According to r²SCAN, the fcc Cu Σ13 (431)[-111] symmetric tilt grain boundary containing H (solute in its most stable interstitial site, area per solute 0.98 nm²) (remark: this method missed its lab check) has a segregation energy from an interstitial site in bulk Cu (negative if bound) of -0.20 eV.